First-principles data

crystal & method & min. optical phonon freq. (Γ point) [cm⁻¹] \\
\hline
gamma-Fe$_{2}$WO$_{6}$ & r2SCAN+U & 39 \\